With r2SCAN with spin-orbit coupling, we obtain for TaAs (I41md) an energy separation between the Fermi level and the nearest Weyl or Dirac point (r2SCAN) of 0.00 eV and a k-space separation of the Weyl nodes closest to the Fermi level (r2SCAN) of 0.059 Å⁻¹.
Calculations on Sn4TeS3 (Pm-3m) with r2SCAN with spin-orbit coupling yield an energy separation between the Fermi level and the nearest Weyl or Dirac point (r2SCAN) of 0.04 eV and a k-space separation of the Weyl nodes closest to the Fermi level (r2SCAN) of 0.00 Å⁻¹.